According to r2SCAN meta-GGA, YFe4Si2 (space group Pnnm) has a stiffness matrix element C44 of 59.0 GPa, a stiffness matrix element C55 of 117 GPa and a stiffness matrix element C66 of 90.1 GPa. According to r2SCAN meta-GGA, Ti3Zn4Ga2 (space group C2/m) has a stiffness matrix element C44 of 90.8 GPa, a stiffness matrix element C55 of 80.3 GPa, a stiffness matrix element C66 of 89.1 GPa, a stiffness matrix element C15 of -8.3 GPa, a stiffness matrix element C25 of -4.2 GPa and a stiffness matrix element C35 of -14.3 GPa. At the r2SCAN meta-GGA level, LaAsO3 (space group R3m) shows a stiffness matrix element C11 of 127 GPa, a stiffness matrix element C12 of 97.1 GPa, a stiffness matrix element C13 of 42.0 GPa, a stiffness matrix element C33 of 29.7 GPa, a stiffness matrix element C44 of 12.8 GPa and a stiffness matrix element C14 of 8.1 GPa. At the r2SCAN+rVV10 level, BaLaAgTe3 (space group P2_1/m) shows a stiffness matrix element C46 of -0.8 GPa. At the r2SCAN meta-GGA level, Sc3SnN (space group Cmmm) shows a stiffness matrix element C44 of 67.3 GPa, a stiffness matrix element C55 of 80.8 GPa and a stiffness matrix element C66 of 48.0 GPa. At the r2SCAN meta-GGA level, Hf3Ni4As4 (space group Pm) shows a stiffness matrix element C46 of 0.6 GPa. According to r2SCAN+rVV10, KNb2PS10 (space group Pca21) has a stiffness matrix element C44 of 4.9 GPa, a stiffness matrix element C55 of 7.4 GPa and a stiffness matrix element C66 of 15.9 GPa. According to r2SCAN meta-GGA, Y10Sn3Te3 (space group P-62m) has a stiffness matrix element C11 of 128 GPa, a stiffness matrix element C12 of 48.9 GPa, a stiffness matrix element C13 of 28.4 GPa, a stiffness matrix element C33 of 115 GPa and a stiffness matrix element C44 of 34.2 GPa. According to r2SCAN meta-GGA, Sc2CuSi2 (space group C2/m) has a stiffness matrix element C11 of 193 GPa, a stiffness matrix element C12 of 81.4 GPa, a stiffness matrix element C13 of 59.1 GPa, a stiffness matrix element C22 of 206 GPa, a stiffness matrix element C23 of 66.7 GPa and a stiffness matrix element C33 of 219 GPa. According to r2SCAN meta-GGA, Ba8Ag2Zn (space group C2/m) has a stiffness matrix element C44 of 6.5 GPa, a stiffness matrix element C55 of 4.1 GPa, a stiffness matrix element C66 of 9.1 GPa, a stiffness matrix element C15 of -1.5 GPa, a stiffness matrix element C25 of -0.3 GPa and a stiffness matrix element C35 of -1.8 GPa. According to r2SCAN+rVV10, BaGdCuTe3 (space group Cmcm) has a stiffness matrix element C44 of 7.2 GPa, a stiffness matrix element C55 of 24.3 GPa and a stiffness matrix element C66 of 35.2 GPa. At the r2SCAN+rVV10 level, Hg3ZrSe2Cl6 (space group P2_1/c) shows a stiffness matrix element C46 of -5.1 GPa. According to r2SCAN meta-GGA, Ir2Zn (space group Cm) has a stiffness matrix element C44 of 124 GPa, a stiffness matrix element C55 of 116 GPa, a stiffness matrix element C66 of 104 GPa, a stiffness matrix element C15 of -24.6 GPa, a stiffness matrix element C25 of 6.2 GPa and a stiffness matrix element C35 of 19.0 GPa. At the r2SCAN meta-GGA level, CaFe3N3 (space group P2_1/m) shows a stiffness matrix element C44 of 73.9 GPa, a stiffness matrix element C55 of 63.7 GPa, a stiffness matrix element C66 of 84.0 GPa, a stiffness matrix element C15 of 3.5 GPa, a stiffness matrix element C25 of 1.8 GPa and a stiffness matrix element C35 of 13.2 GPa. According to r2SCAN meta-GGA, Ca3GeN3 (space group R-3) has a stiffness matrix element C15 of -5.3 GPa. At the r2SCAN meta-GGA level, Sm2Mo3O12 (space group C2/c) shows a stiffness matrix element C46 of -3.2 GPa.